Computed values

ordered Hf0.25Zr0.75O2 (P-4m2), +5.4% shear strain between [110] and [001] / DFT-PBEsol / m_e*: 0.83 m_e
BaPbZr2O6 (Cm) / DFT-PBE / m_e*: 0.66 m_e
SrAl2SnO6 (R3) / DFT-PBEsol / m_e*: 0.34 m_e
InNbC2 (P6_3mc), +2.4% biaxial strain in the (11-20) plane / RPBE (remark: doubtful) / m_e*: 0.66 m_e
InGa3Al2N6 (Cm), +3% biaxial strain in the (010) plane / DFT-PBEsol / m_e*: 0.17 m_e
AgMgHBr2 (P2/m) / DFT-PBEsol (remark: doubtful) / m_e*: 0.41 m_e
ScIn2GaO6 (R3), +0.75% biaxial strain in the (0001) plane / DFT-PBEsol / m_e*: 0.27 m_e
ordered MgScAl0.5Ga0.5O4 (Pm) / revPBE / m_e*: 0.47 m_e
BHfN2Cl (I-4m2) / DFT-PBEsol (remark: doubtful) / m_e*: 1.22 m_e
SnCO4 (Cc) / PBE+D3(BJ) / m_e*: 0.60 m_e
RbCdScN2 (P-4m2) / DFT (LDA) / m_e*: 0.26 m_e
In4AlGaSe3S3 (Cm), +1% biaxial strain in the (001) plane / PBE+D3(BJ) / m_e*: 0.25 m_e